DFT results

Ge8S3Se2Te3 in C2/m, at 4.5 GPa | DFT-PBEsol | V/N: 20.8 A^3/atom
PtSnS2Se2 in #44 | DFT-PBE | Θ_D (elastic): 226.9 K
ordered SnS1.5Se0.5 in #44, ε_[100] = -2.4%, uniaxial | DFT (LDA) | electron effective mass m*: 0.37 m_e
LaCl3 in P63/m, on the lattice of LaBr3 | DFT-PBE | min. optical phonon freq. at Γ (imag. as negative): 44.42 cm⁻¹ | average ε_∞: 3.382 | orientationally averaged refractive index in the long-wavelength limit: 1.839 | double refraction (n_e − n_o): 0.138; vs measured: unstrained LaCl3 (hexagonal, P63/m): electronic permittivity = 3.71 (single crystal, along c, IR reststrahlen reflection fit), refractive index = 1.9